Calculated properties

| formula | method | remark | dielectric film density [g/cm3] | high-frequency dielectric constant of the insulator |
|---|---|---|---|---|
| In₂AsP–amorphous SiO₁.₇₁N₀.₁₉ interface | DFT (r2SCAN) | a learned potential made the glass; this method failed its lab check | 2.292 | 2.270 |